hybrid DFT (HSE06) run on Cd4Hg3S6Se (R3m, #160), under an applied pressure of 4 GPa finished: volume = 24.6 Å³ per atom